Simulation summary

Calculations on free holes in KCa4B3O9 (Ama2, orthorhombic) with r2SCAN+SOC yield a Seebeck coefficient at 300 K and a carrier concentration of 1e+18 cm⁻³ of 680 uV/K, a Seebeck coefficient at 300 K and a carrier concentration of 1e+19 cm⁻³ of 482 uV/K, a Seebeck coefficient at 300 K and a carrier concentration of 1e+20 cm⁻³ of 286 uV/K and a Seebeck coefficient at 300 K and a carrier concentration of 1e+21 cm⁻³ of 100 uV/K. Calculations on free holes in half-Heusler NiErSb (F-43m, cubic) with r2SCAN+SOC (remark: The undoped crystal's own electrons and holes change the coefficient by 10 μV/K or more up to 10¹⁹ per cm³ at 600 K and up to 10²⁰ at 900 K, and the second set's often at heavier doping and lower temperature too. Those values hang on the gap, and on giving electrons and holes the same relaxation time. In the DFT code and without spin-orbit coupling, HSE06 gives these bands a gap of 0.42 eV) yield a Seebeck coefficient at 300 K and a carrier concentration of 1e+18 cm⁻³ of 474 uV/K, a Seebeck coefficient at 300 K and a carrier concentration of 1e+19 cm⁻³ of 282 uV/K, a Seebeck coefficient at 300 K and a carrier concentration of 1e+20 cm⁻³ of 118 uV/K and a Seebeck coefficient at 300 K and a carrier concentration of 1e+21 cm⁻³ of 32 uV/K. Calculations on free holes in Sr2H3I (P-3m1, trigonal) with r2SCAN+SOC yield a Seebeck coefficient at 300 K and a carrier concentration of 1e+18 cm⁻³ of 447 uV/K, a Seebeck coefficient at 300 K and a carrier concentration of 1e+19 cm⁻³ of 255 uV/K and a Seebeck coefficient at 300 K and a carrier concentration of 1e+20 cm⁻³ of 96 uV/K. Calculations on electrons as charge carriers in ordered Cd0.2Zn0.8O (I-4m2, tetragonal) with r2SCAN+SOC (remark: The undoped crystal's own electrons and holes change the coefficient by 10 μV/K or more up to 10¹⁸ per cm³ at 900 K, and the second set's often at heavier doping and lower temperature too. Those values hang on the gap, and on giving electrons and holes the same relaxation time. r2SCAN usually makes a gap too narrow. HSE06 gives these bands a gap of 1.88 eV) yield a Seebeck coefficient at 300 K and a carrier concentration of 1e+18 cm⁻³ of -255 uV/K, a Seebeck coefficient at 300 K and a carrier concentration of 1e+19 cm⁻³ of -97 uV/K and a Seebeck coefficient at 300 K and a carrier concentration of 1e+20 cm⁻³ of -29 uV/K. With HSE06+SOC, we obtain for holes in AgNbO3 (Pm-3m) a Seebeck coefficient at 300 K and a carrier concentration of 1e+18 cm⁻³ of 656 uV/K, a Seebeck coefficient at 300 K and a carrier concentration of 1e+19 cm⁻³ of 458 uV/K, a Seebeck coefficient at 300 K and a carrier concentration of 1e+20 cm⁻³ of 265 uV/K and a Seebeck coefficient at 300 K and a carrier concentration of 1e+21 cm⁻³ of 109 uV/K. Calculations on electrons as charge carriers in double perovskite NbAlCa2O6 with HSE06+SOC yield a Seebeck coefficient at 300 K and a carrier concentration of 1e+18 cm⁻³ of -595 uV/K, a Seebeck coefficient at 300 K and a carrier concentration of 1e+19 cm⁻³ of -400 uV/K, a Seebeck coefficient at 300 K and a carrier concentration of 1e+20 cm⁻³ of -225 uV/K and a Seebeck coefficient at 300 K and a carrier concentration of 1e+21 cm⁻³ of -112 uV/K. Calculations on electrons in HfW2O8 (P-3m1) with r2SCAN+SOC yield a Seebeck coefficient at 300 K and a carrier concentration of 1e+18 cm⁻³ of -510 uV/K, a Seebeck coefficient at 300 K and a carrier concentration of 1e+19 cm⁻³ of -314 uV/K, a Seebeck coefficient at 300 K and a carrier concentration of 1e+20 cm⁻³ of -142 uV/K and a Seebeck coefficient at 300 K and a carrier concentration of 1e+21 cm⁻³ of -46 uV/K. Calculations on free holes in Bi2Ca2O5 (P-1, triclinic) with HSE06 yield a Seebeck coefficient at 300 K and a carrier concentration of 1e+18 cm⁻³ of 679 uV/K, a Seebeck coefficient at 300 K and a carrier concentration of 1e+19 cm⁻³ of 481 uV/K, a Seebeck coefficient at 300 K and a carrier concentration of 1e+20 cm⁻³ of 284 uV/K and a Seebeck coefficient at 300 K and a carrier concentration of 1e+21 cm⁻³ of 97 uV/K.